DFT results

crystal; symmetry; functional; result
CoGa2Al; Cmcm; r2SCAN; "magnitude of the Ga quadrupole coupling constant 20.1 MHz; highest ν_NQR(Ga) 10.3 MHz; aluminum electric field gradient (V_zz) -3.69 ×10²¹ V/m²; Al-site field-gradient asymmetry parameter 0.68; magnitude of the Al quadrupole coupling constant 13.1 MHz; highest ν_NQR(Al) 3.65 MHz"
RbSrScCl6; P-31c; r2SCAN+rVV10; "magnitude of the Sr quadrupole coupling constant 23.7 MHz; highest ν_NQR(Sr) 3.96 MHz; scandium electric field gradient (V_zz) -0.173 ×10²¹ V/m²; Sc-site field-gradient asymmetry parameter 0.00; magnitude of the Sc quadrupole coupling constant 0.919 MHz; highest ν_NQR(Sc) 0.197 MHz"
Ba2ThPuS6; P21/c; r2SCAN+rVV10; "magnitude of the Th quadrupole coupling constant 316 MHz; highest ν_NQR(Th) 89.2 MHz"
ZrCu4Al8; I4/mmm; r2SCAN; "magnitude of the Cu quadrupole coupling constant 10.4 MHz; highest ν_NQR(Cu) 5.36 MHz"
GaGeAt; Cmcm; r2SCAN+rVV10; "magnitude of the Ge quadrupole coupling constant 15.6 MHz; highest ν_NQR(Ge) 2.56 MHz; astatine electric field gradient (V_zz) -105 ×10²¹ V/m²; At-site field-gradient asymmetry parameter 0.13"
CoAlTeO6; C2/c; r2SCAN+U; "magnitude of the Al quadrupole coupling constant 2.40 MHz; highest ν_NQR(Al) 0.679 MHz; tellurium electric field gradient (V_zz) 3.33 ×10²¹ V/m²; Te-site field-gradient asymmetry parameter 0.02"
KH2SeI; Pmma; r2SCAN+rVV10; "magnitude of the H quadrupole coupling constant 0.107 MHz; highest ν_NQR(H) 0.084 MHz; selenium electric field gradient (V_zz) -46.2 ×10²¹ V/m²; Se-site field-gradient asymmetry parameter 0.55; iodine electric field gradient (V_zz) -1.90 ×10²¹ V/m²; I-site field-gradient asymmetry parameter 0.64"
Ca2LaCu2Ge2; R-3m; r2SCAN+rVV10; "magnitude of the La quadrupole coupling constant 12.5 MHz; highest ν_NQR(La) 2.69 MHz; copper electric field gradient (V_zz) 8.06 ×10²¹ V/m²; Cu-site field-gradient asymmetry parameter 0.00; magnitude of the Cu quadrupole coupling constant 42.9 MHz; highest ν_NQR(Cu) 21.4 MHz"
Rb2AuVSe4; Fddd; r2SCAN+rVV10; "magnitude of the V quadrupole coupling constant 1.13 MHz; highest ν_NQR(V) 0.226 MHz; selenium electric field gradient (V_zz) 15.3 ×10²¹ V/m²; Se-site field-gradient asymmetry parameter 0.81"
ZnSb2H4F16; P-1; r2SCAN+rVV10; "magnitude of the Sb quadrupole coupling constant 150 MHz; highest ν_NQR(Sb) 42.6 MHz"
SrMgAgIn2; Imm2; r2SCAN; "magnitude of the Mg quadrupole coupling constant 1.70 MHz; highest ν_NQR(Mg) 0.490 MHz; silver electric field gradient (V_zz) 5.53 ×10²¹ V/m²; Ag-site field-gradient asymmetry parameter 0.38"
Ni5Ga2Ge; I4/mmm; r2SCAN; "magnitude of the Ge quadrupole coupling constant 1.58 MHz; highest ν_NQR(Ge) 0.264 MHz"
InGaZrBr6; P-31c; r2SCAN+rVV10; "magnitude of the Ga quadrupole coupling constant 2.90 MHz; highest ν_NQR(Ga) 1.45 MHz; zirconium electric field gradient (V_zz) 0.126 ×10²¹ V/m²; Zr-site field-gradient asymmetry parameter 0.00; magnitude of the Zr quadrupole coupling constant 0.535 MHz; highest ν_NQR(Zr) 0.160 MHz"
Ba2CaCu3F14; C2/c; r2SCAN; "magnitude of the Ca quadrupole coupling constant 2.24 MHz; highest ν_NQR(Ca) 0.441 MHz"
MgPtZn2; I4/mmm; r2SCAN; "magnitude of the Zn quadrupole coupling constant 10.7 MHz; highest ν_NQR(Zn) 3.22 MHz"
KBa3US6; R-3c; r2SCAN+rVV10; "magnitude of the Ba quadrupole coupling constant 44.3 MHz; highest ν_NQR(Ba) 22.2 MHz; sulfur electric field gradient (V_zz) 0.99 ×10²¹ V/m²; S-site field-gradient asymmetry parameter 0.68; magnitude of the S quadrupole coupling constant 1.66 MHz; highest ν_NQR(S) 0.891 MHz"
Ba3SrNb2O9; P-3m1; r2SCAN; "magnitude of the Nb quadrupole coupling constant 22.3 MHz; highest ν_NQR(Nb) 3.72 MHz"
Rb6NbI12; R-3; r2SCAN+rVV10; "magnitude of the Nb quadrupole coupling constant 1.71 MHz; highest ν_NQR(Nb) 0.285 MHz"
ZnNiCoF6; P-31c; r2SCAN+U; "magnitude of the Ni quadrupole coupling constant 0.596 MHz; highest ν_NQR(Ni) 0.298 MHz; cobalt electric field gradient (V_zz) 9.77 ×10²¹ V/m²; Co-site field-gradient asymmetry parameter 0.00; magnitude of the Co quadrupole coupling constant 99.2 MHz; highest ν_NQR(Co) 21.3 MHz"
LiNpS2; I41/amd; r2SCAN; "magnitude of the S quadrupole coupling constant 2.12 MHz; highest ν_NQR(S) 1.10 MHz"
SrNi2Zn; R3m; r2SCAN; "magnitude of the Zn quadrupole coupling constant 27.5 MHz; highest ν_NQR(Zn) 8.25 MHz"
Na4Zn2GeSi; Amm2; r2SCAN; "magnitude of the Ge quadrupole coupling constant 5.82 MHz; highest ν_NQR(Ge) 0.970 MHz; silicon electric field gradient (V_zz) 0.54 ×10²¹ V/m²; Si-site field-gradient asymmetry parameter 0.20"
La2NiCu3Ge4; P-4m2; r2SCAN; "magnitude of the Ni quadrupole coupling constant 2.08 MHz; highest ν_NQR(Ni) 1.04 MHz"
SrVO(PO4); C2/c; r2SCAN+U; "magnitude of the V quadrupole coupling constant 16.4 MHz; highest ν_NQR(V) 3.32 MHz; phosphorus electric field gradient (V_zz) -0.41 ×10²¹ V/m²; P-site field-gradient asymmetry parameter 0.81"